Calculations on Zr2AgIn [Pmmm] with DFT (LDA) yield a computed electronic band gap of 0.0 eV. Calculations on Mg2CoZn2Cd [C2/m] with DFT (PBEsol) yield a computed electronic band gap of 0.0 eV. With DFT (r2SCAN), we obtain for Fe2NiPb [F-43m] a computed electronic band gap of 0.0 eV. With hybrid DFT (HSE06), we obtain for ordered LiCl0.5Br0.5 [P-4m2] (under 0.5 GPa) a computed electronic band gap of 6.4 eV. With DFT (PBEsol), we obtain for ordered Zr0.75Ti0.25AgIn [P-43m] a computed electronic band gap of 0.0 eV. With WC, we obtain for Nb2Ni2GeSi [P4mm] a computed electronic band gap of 0.0 eV. Calculations on CsIF [I4/mmm] with DD-RSH-CAM yield a computed electronic band gap of 4.7 eV. With MS-PBEl, we obtain for YScV2O8 [I-4] ((001) in-plane biaxial strain of +1.5%) a computed electronic band gap of 2.7 eV. With r2SCAN+D3(BJ), we obtain for MoN [P63/mmc] (+1% uniaxial strain along [0001]) a computed electronic band gap of 0.0 eV. In the lab, unstrained MoN (phase not stated) shows a band gap of 0 eV (a metal, no gap). With rMS-RPBEl, we obtain for wurtzite aluminium nitride (-2.4% (11-20) biaxial strain, out-of-plane dimension fixed) a computed electronic band gap of 4.7 eV. When unstrained AlN (P63mc) is measured, the band gap is 6.0 eV (direct). With hybrid DFT (HSE06), we obtain for SrAg2Se2 [I4/mmm] a computed electronic band gap of 1.2 eV. Calculations on Hf3S3Se2Te [P3m1] (+1.5% biaxial strain in the (0001) plane) with r2SCAN+D3(BJ) yield a computed electronic band gap of 0.0 eV. Calculations on PbGeTe3 [P-31m] with vdW-DF3-opt2 yield a computed electronic band gap of 0.0 eV. With DFT (r2SCAN), we obtain for ZrCoAs [F-43m] (+1.2% biaxial strain in the (001) plane) a computed electronic band gap of 1.3 eV. Calculations on MgSnS2 [R-3m] (under 2 GPa) with DFT (PBEsol) yield a computed electronic band gap of 0.0 eV. With HISS, we obtain for ScZnGa5 [P4/mmm] a computed electronic band gap of 0.0 eV. Calculations on germanous oxide [Imm2] (under 2 GPa) with r2SCAN+rVV10 yield a computed electronic band gap of 2.2 eV. With HSE12s, we obtain for LaIr2Zn2B [P4/mmm] a computed electronic band gap of 0.0 eV. With DFT (PBEsol), we obtain for ordered Sr0.5Ca0.5SnO3 [Imm2] a computed electronic band gap of 2.1 eV. With DD-RSH-CAM, we obtain for ordered ZnGe0.5Si0.5N2 [I-4] ((001) in-plane biaxial strain of -3%) a computed electronic band gap of 4.8 eV. Calculations on ordered In0.75Al0.25P0.75As0.25 [Pmm2] (in the Ga3AlP3As lattice) with r2SCAN+D3(BJ)-ATM yield a computed electronic band gap of 1.4 eV. With hybrid DFT (HSE06), we obtain for AgInGeTe3S [P1] a computed electronic band gap of 1.5 eV. With hybrid DFT (HSE06), we obtain for ordered CsCuClI0.5Br0.5 [Amm2] (+1.5% strain applied along the [001] axis) a computed electronic band gap of 3.3 eV. Calculations on GaBr2I [C2/m] with B3LYP yield a computed electronic band gap of 4.1 eV.